Compound  Space group  System  Functional  Remark  Result
Gd2MoO6  I-42m  at 8 GPa  PBEsol  -  magnetic moment 1.56 μ_B/atom
Mn$_2$Fe$_9$Co  P-6m2  uniaxial [0001] strain of -3%  PBEsol  doubtful  magnetic moment 0.00 μ_B/atom
Cs2CaZn2S4  C2/m  -  r²SCAN  -  V/N 26.7 Å3/atom
TaMnIr$_6$  P4/mmm  -  MACE-MPA-0 (machine-learned potential)  -  second-order elastic constant C$_{44}$ 230.3 GPa; Poisson's ratio ν$_H$ in the Hill approximation 0.253; polycrystalline P-wave velocity 5.499 km/s; polycrystalline shear wave velocity 3.162 km/s; θ$_D$ from elastic constants 426.5 K